Formula  Symmetry  System  Functional  Remark  Result
ferroelectric orthorhombic hafnium dioxide  -  Ta_Hf-H_i complex, charge -1, spin 1/2, about C1 symmetry, nucleus: Ta with 1 H at 1.82 Å and 7 O at 2.02 to 2.73 Å, part of the defect and with the most spin  DFT-HSE06  transition-metal guests' couplings missed their lab check; much of the isotropic part may be the PAW potential's error; the PAW potential made test molecules' isotropic parts too large; the electron may be partly the host's own; the orbital term is left out, and may be large; the isotropic part lacks core polarization; in a test radical the isotropic part was over 25% off the all-electron value  isotropic hyperfine coupling constant of ¹⁸¹Ta -343 MHz
rutile-type TiO2 with 1 Bi on the Ti sublattice and 1 F on the O sublattice per 16-formula-unit cell  -  energetically lowest arrangement found, zero-stress geometry, Fmm2 (No. 42)  r2SCAN+rVV10  not checked against measurements; the rutile cell can't hold a distortion that may lower it  fraction of O character at the top of the valence band 0.56; fraction of Bi character at the top of the valence band 0.24; fraction of Ti character at the top of the valence band 0.20; Ti contribution to the conduction band minimum 0.96
a-InGaO (In:Ga = 1:1)  -  O atom (bonded to 2 In and 1 Ga; 3.15 Å from the defect) at interstitial H (charge -1; as a hydroxyl; nearest metals Ga at 2.6 Å, In at 2.6 Å, In at 2.6 Å, Ga at 3.1 Å and In at 3.2 Å)  DFT-r2SCAN  such values missed their lab check; a learned potential made the glass; it may ionize in a larger cell; metals trap two of the electrons, and in HSE06 such forms are almost never as stable as charge +1; includes a lasting rearrangement of the glass  nuclear quadrupole coupling constant C_Q of ¹⁷O 3.27 MHz; quadrupolar asymmetry parameter η_Q 0.68
c-boron nitride  -  B_N center, charge 0, spin 1, about Cs symmetry, nucleus: N with 4 B at 1.56 to 1.57 Å, 2.53 Å from the atom with the most spin, mean of 2 alike  DFT-HSE06  the ground state is unsure  ¹⁴N A-tensor eigenvalue of smallest magnitude 3.29 MHz; principal component of A(¹⁴N) with the second-largest magnitude 3.56 MHz; largest-magnitude principal component of the nitrogen-14 hyperfine interaction 7.88 MHz; core contribution to A_iso(¹⁴N) -1.32 MHz
Co(EtCp)2 adsorbed on Si-terminated CoSi2(111) precovered with 16.1 Si per nm²  -  slab cell with a surface area of 1.49 nm²  optB88-vdW//rev-vdW-DF2  the same calculation in rev-vdW-DF2 missed its lab check on clean surfaces  ΔE_ads (negative for stable adsorption) -1.85 eV
SiBr(CH3)3(a) → SiBr(CH3)2(a) + CH3(a) on the tungsten (110) surface  -  -  RPBE//rev-vdW-DF2  only an estimate, as no saddle converged; further bonds break past the saddle; the top lies below the separated reactants or products  activation energy (E_a) relative to the adsorbed reactant state 0.88 eV; transition-state energy referenced to the vapour-phase reactant 0.98 eV
perovskite SrZrO3 with 1 Zr replaced by Al and 1 O by F in a supercell of 8 formula units  -  most favorable arrangement found, cell and ions relaxed, space group P1, pseudo-cubic axes with a ≤ b ≤ c, monodomain fixed-strain response at 0 K  DFT-PBEsol  not checked against measurements; the cell is polar, so this may be a frozen ferroelectric's response  large-signal permittivity along c over ±1 MV/cm 39.7; P_ind (1 MV/cm, c axis, stiffer polarity) 3.42 μC cm⁻²; energy-storage density W at E = 1 MV/cm (E ∥ c, stiffer polarity) 1.70 J/cm³; change in c-axis polarization on applying 1 MV/cm along c with the softer polarity 3.43 μC cm⁻²; c-axis energy storage density (ESD) at 1 MV/cm for the softer polarity 1.71 J/cm³
gaseous HfMeCl  -  name: chloro(methyl)hafnium  G0W0@ωB97X-D3(BJ)//ωB97X-D3(BJ)  not checked against measurements  binding energy of occupied level 7, counted from the highest, with levels of like energy grouped 24.3 eV
OH-terminated α-Al2O3(0001) with 15.3 bridging OH nm⁻²  -  band of the C-C stretch of CH bonded to two C (mixed with the Si-C stretch of C bonded to two C and Si; bend of CH bonded to two C; the 3rd highest in wavenumber of 3 such; one mode per cell) at the reacting site after the step O-H* + SiPh(OMe)3 → O-SiPh(OMe)2* + MeOH, 1.4 nm² per periodic cell  DFT-PBEsol  not checked against measurements; the product may have lower forms; rough, from few k-points  in-plane IR intensity per cell (x + y) 47 km/mol
zinc blende cadmium(II) telluride  -  As_Te-As_Te complex, charge state +2  DFT-r2SCAN  -  net Bader charge of one tellurium atom located 4.4 Å from the centre of the defect -0.58 e; net Bader charge of one cadmium atom located 4.8 Å from the centre of the defect 0.58 e; net Bader charge of one tellurium atom located 5.1 Å from the centre of the defect -0.60 e; net Bader charge of one tellurium atom located 5.3 Å from the centre of the defect -0.56 e; net Bader charge of one cadmium atom located 5.7 Å from the centre of the defect 0.56 e; net Bader charge of one tellurium atom located 5.7 Å from the centre of the defect -0.59 e
reaction Al(C2H5)3* → Al(C2H5)2* + C2H5* on Al-terminated Al3Ti(110) precovered with 2.9 CH3CH(CH3)O per nm²  -  slab cell with a surface area of 1.4 nm²  harmonic transition-state theory on optB88-vdW//rev-vdW-DF2  the same calculation in rev-vdW-DF2 missed its lab check on clean surfaces' barriers; the layer rearranges into a lower form than its reference; any barrier to entering the layer is left out; may be too fast, as any rise to the separated fragments isn't counted  log10 γ (reaction probability per gas-phase collision with the surface, no blocking by the layer, 300 °C) -0.8
V2N  P-31m  C trapped at a vacancy of N, the lowest of the inequivalent N sites, C next to 6 V, including the vacancy's formation, C taken from diamond, removed N referred to the pure element  PBEsol on rescaled r2SCAN geometries  not checked against measurements  solution energy without ZPE correction 1.60 eV